Task: estimate the transition-state theory on r2SCAN+rVV10 (no better than guessing on published processes) result for the initial uptake of Mo(CO)6 after the inhibitor butylamine (100 Pa; a layer with a one-molecule gap in each cell wherever it stays) on clean Mo(110) compared with amorphous SiO2 with an OH density of 4.1 nm⁻² (precursor pressure at the surface 10 Pa) (remark: this method missed its lab check on sticking probabilities; first steps on ideal surfaces, not a film's selectivity; one patch of a glass that a learned potential made; the slab has a lower form; this approach missed its lab check on selectivity).
Answer: log10 of the uptake rate on Mo(110) over that on SiO2 (150 °C) -9.0